Crystal; Symmetry; System; Theory; Remark; Result
neutral THF loss from gaseous InBr3(thf) upon electron attachment to give InBr3⁻; -; thf: tetrahydrofuran; PBE0-D3(BJ)//ωB97X-D3(BJ); not checked against measurements; thermochemical threshold energy at 0 K -1.41 eV
nickel disilicide (NiSi2); Fm-3m; free-standing wire, 0.47 nm across and running along [110],, modeled as a periodic Ni2Si3 cell of 5 atoms; r²SCAN; "not checked against measurements; magnetic here, unlike the bulk, perhaps spuriously"; "excess energy over the bulk crystal (0 K, surplus atoms referred to Ni metal) 1.202 eV/atom; excess energy per nominal surface area (0 K, surplus atoms referred to Ni metal) 1.73 J/m²"
reduced-density amorphous InGaZnO4 (ρ = 4.75 g cm⁻³); -; "In atom (with a share of the trapped electrons; neighbours O at 2.14, 2.18, 2.19 and 2.19 Å; nearest metal Ga at 2.64 Å; 2.55 Å from the defect) at an O vacancy holding one H (charge -1; as H on metal; the missing O was bonded to 1 In, 1 Ga and 2 Zn; nearest metals Zn at 1.7 Å, Ga at 2.0 Å, Zn at 2.3 Å, In at 2.5 Å and Zn at 3.2 Å)"; HSE06 ΔSCF on r2SCAN geometries; "not checked against measurements; a learned potential made the glass; it may ionize in a larger cell; metals trap two of the electrons, and in HSE06 such forms are almost never as stable as charge +1; without the cell's charged background, about 0.2 eV higher per unit of positive charge"; core-level In 3d binding-energy shift (relative to its element's mean in the defect-free film) -1.18 eV
lone molybdenum adatom at a close-packed step on Mo(110) whose edge has ruthenium in every second site; -; -; transition-state theory on r2SCAN+rVV10; "this method missed its lab check on barriers; the slab's magnetism may be an artefact; the added element's arrangement is assumed"; "rate per path of hopping on the terrace (25 °C) 1.8 s⁻¹; rate per path of hopping on the terrace (100 °C) 490 s⁻¹; rate per path of hopping on the terrace (250 °C) 280000 s⁻¹; rate per path of hopping on the terrace (400 °C) 9.6e+06 s⁻¹"